transition-state theory on rev-vdW-DF2//r²SCAN+rVV10 predicts that the reaction O-H* + Ru(tmm)(CO)3 → O-Ru(CO)3(tmm·H)* (Ru(tmm)(CO)3 = tricarbonyl(trimethylenemethane)ruthenium) at a full inhibitor layer of (dimethylamino)dimethyl(octyl)silane (bound by SiMe2(nOct)(NMe2) + H* → SiC10H23* + C2H7N; 2.8 per nm²) on amorphous SiO2 with 4.1 OH per nm² (1.45 nm² cell, gas at 10 Pa) (remark: not checked against measurements; from a constrained structure, not a true saddle; one patch of a glass that a learned potential made; the final products' energy is unknown; the slab has a lower form; with estimated vibrations) has a log10 of the net rate per site in s⁻¹, ignoring competing reactions (150 °C) of -46.3, a log10 of the net rate per site in s⁻¹, ignoring competing reactions (250 °C) of -37.8 and a log10 of the net rate per site in s⁻¹, ignoring competing reactions (350 °C) of -32.0. transition-state theory on r²SCAN+rVV10 predicts that the reaction Y(MeCp)3 → C18H20Y* + H* (by C-H scission; Y(MeCp)3 = tris(methylcyclopentadienyl)yttrium) at a full inhibitor layer of aniline (bound by aniline → C6H6N* + ½ H2; 2.7 per nm²), less one molecule per cell, on W (110), bare (in-plane cell area 1.48 nm², pressure of the gas 10 Pa) (remark: not checked against measurements; an unconfirmed saddle; assumes that the H is carried off; with estimated vibrations) has a log10 of the net rate per site in s⁻¹, ignoring competing reactions (150 °C) of 4.1, a log10 of the net rate per site in s⁻¹, ignoring competing reactions (250 °C) of 4.1 and a log10 of the net rate per site in s⁻¹, ignoring competing reactions (350 °C) of 4.1. transition-state theory on rev-vdW-DF2//r²SCAN+rVV10 gives the reaction [C2H4S2]H* + HfCl4 → [C2H4S2]HfCl3* + HCl at a full inhibitor layer of 1,2-ethanedithiol (bound by ethanedithiol → C2H5S2* + ½ H2; 6.1 per nm²) on bare Cu(111) (1.48 nm² cell, gas at 10 Pa) (remark: not checked against measurements; an unconfirmed saddle; the separated products may be too high; with estimated vibrations) a log10 of the net rate per site in s⁻¹, ignoring competing reactions (150 °C) of -2.8, a log10 of the net rate per site in s⁻¹, ignoring competing reactions (250 °C) of -2.2 and a log10 of the net rate per site in s⁻¹, ignoring competing reactions (350 °C) of -1.8. transition-state theory on rev-vdW-DF2//r²SCAN+rVV10 predicts that the reaction [C4H9S]* + TiI4 → I* + [C4H9S]TiI3 at a full inhibitor layer of butanethiol (bound by BuSH → C4H9S* + ½ H2; 5.7 per nm²), less one molecule per cell, on Ru (0001), bare (in-plane cell area 1.57 nm², pressure of the gas 10 Pa) (remark: not checked against measurements; from a constrained structure, not a true saddle; the adsorbed precursor is ionized, so this holds only at about one per cell; the products lie above the transition state; the separated products may be too high; the top may be a constrained point on the way into the layer; with estimated vibrations) has a log10 of the net rate per site in s⁻¹, ignoring competing reactions (250 °C) of -4.3, a log10 of the net rate per site in s⁻¹, ignoring competing reactions (400 °C) of -3.6 and a log10 of the net rate per site in s⁻¹, ignoring competing reactions (550 °C) of -3.1.